Simulation summary

Task: estimate the MACE-MPA-0 (machine-learned potential) result for rhombohedral BiAlO3 (R3c, rhombohedral).
Answer: average volume per atom 11.6 Å³ per atom

Task: estimate the SevenNet-0 (machine-learned potential) result for CoNi3Si2 (Pmc21).
Answer: lowest optical phonon frequency at Γ (imaginary shown as negative) 85.16 cm⁻¹

Q: What does PBE give for CsAgF2 (P4/mmm, tetragonal)?
A: The average volume per atom is 22.5 Å³ per atom.

Q: What does r²SCAN give for In3GaO6 (R3, rhombohedral) (+1% biaxial strain in the (0001) plane) (remark: doubtful)?
A: The directionally averaged hole effective mass (harmonic mean) is 2.872 mₑ.

Task: estimate the PBE result for InAlN2 (R3m, rhombohedral).
Answer: directionally averaged hole effective mass (harmonic mean) 0.299 mₑ

Task: estimate the BLYP result for SnSi5 (Imm2, orthorhombic).
Answer: theoretical minimum direct band gap 0.852 eV

Q: What does r²SCAN give for LiVCl4 (I41md, tetragonal) (remark: doubtful: it includes the strain energy of another functional's geometry)?
A: The formation energy is -1.70 eV atom⁻¹.

Q: What does SevenNet-0 (machine-learned potential) give for TiCoSi (P-62m, hexagonal) (remark: without LO-TO splitting)?
A: The ω_max(Γ) is 396 cm⁻¹.